Ga6 Sn1(1 0 1) surface (P4/nbm), 7.1 Å thin film by r²SCAN -> surface energy 0.48 J/m2
C1 Hf2 Mg1(11-20) surface (R3m), 8.1 Å thin film by HSE06 (remark: doubtful: it includes the strain energy of another functional's geometry) -> surface energy 2.08 J/m2